| formula | symmetry | method | volume per atom [Å^3/atom] |
|---|---|---|---|
| Cs2AgAuCl2Br4 | I4/mmm | PET-OMat-S+D3(BJ) (machine-learned potential) | 32.5 |